Simulation summary

[DFT-PBEsol] LaIrAs (I41md), -3% uniaxial strain along [100]: atomic volume = 21 Å^3/atom